Simulation summary

Mg5TeSe4 [Immm] (+2% biaxial strain in the (100) plane, other dimensions held) was studied in CHGNet 0.3.0 (machine-learned potential), where its elastic strain energy equals 7.439 meV atom⁻¹ and its average in-plane stress (σxx + σyy)/2 (tensile > 0) equals 2.457 GPa.

Within DFT-PBEsol, rhombohedral YPt₂NiGa₄ intermetallic [R-3m, no. 166] is found to have a formation energy from the elements of -0.67 eV/atom.

Within DFT-PBEsol, orthorhombic Ta₃WAl₁₂ intermetallic [Immm, no. 71] (+2% (001) biaxial strain) is found to have an average DOS within approximately ±0.4 eV of the Fermi level of 0.304 states/eV per atom, an elastic strain energy of 12.93 meV atom⁻¹ and an average in-plane stress (σxx + σyy)/2 (tensile > 0) of 6.468 GPa.

Within PBEsol+DMFT, CaV2O6 [P-31m] is found to have a maximum dynamically screened moment of a d shell in the paramagnetic state of 0.027 μ_B and a largest equal-time local magnetic moment of any d shell of 1.435 μ_B.

CrPt2In [P4/mmm] was studied in optB88-vdW, where its net magnetization equals 0.00 μB/atom.

A 2D slab of titanium chloride TiCl₃ (uniaxial strain εxx = +2%, x ∥ shortest lattice vector) was studied in WC, where its net magnetization equals 0.25 μB/atom.

Within rVV10, MgTi3Ir2NiIn2 [Amm2] (remark: doubtful: it includes the strain energy of another functional's geometry) is found to have a formation energy from the elements of -0.40 eV/atom.

Within DFT-PBEsol, tetragonal BaBiSe₂F [P4/nmm, no. 129] (uniaxial strain ∥ [110]: +1%) is found to have an elastic strain energy of 0.690 meV atom⁻¹ and a uniaxial stress (+ tensile, − compressive) of 0.842 GPa.

Within DFT-PBEsol, tetragonal Sc₄ZrAg intermetallic [P4/mmm, no. 123] (+1.6% (001) biaxial strain) is found to have an average DOS within approximately ±0.2 eV of the Fermi level of 1.478 states/eV per atom, an elastic strain energy of 2.428 meV atom⁻¹ and an average in-plane stress (σxx + σyy)/2 (tensile > 0) of 1.190 GPa.

tetragonal lead ruthenium tantalum oxide Pb₂RuTaO₆ [P4/mmm, no. 123] (under 5 GPa) was studied in TPSS, where its mean atomic volume equals 12.6 Å3/atom.

Within vdW-DF-cx, trigonal Ga₃Se₂S [P3m1, no. 156] (under 4 GPa) is found to have a calculated minimum direct energy gap of 1.003 eV.

Within DFT (r2SCAN), B20 PtAl [P213] (+1.5% uniaxial strain along [110]) is found to have a mean atomic volume of 14.6 Å3/atom.